Calculated properties

Formula & Case & Method & Remark & Result \\
\hline
amorphous SiO2 with 4.1 OH per nm² & methoxo(methyl)bis(methylcyclopentadienyl)hafnium adsorbed on a full inhibitor layer of acetic acid (bound by AcOH + OH* → C2H3O2* + H2O; 3.4 per nm²), 1.45 nm² cell, gas at 10 Pa & transition-state theory on rev-vdW-DF2//r2SCAN+rVV10 & not checked against measurements; one patch of a glass that a learned potential made; the slab has a lower form; with estimated vibrations & log10 of the fractional coverage of physisorbed or chemisorbed intact molecules in equilibrium with the gas at 250 °C, not counting reactions -8.5 \\
amorphous InGaZnO$_{4}$ with a surface OH density of 6.9 nm⁻² & reaction O-H* + BCl3 → O-BCl2* + HCl (first ligand exchange), periodic cell with a 1.16 nm² cross section & RPBE//r2SCAN+rVV10 & not checked against measurements; one patch of a glass that a learned potential made; other bonds change too & ΔE$_{rxn}$ (separated reactants → separated products) -0.44 eV \\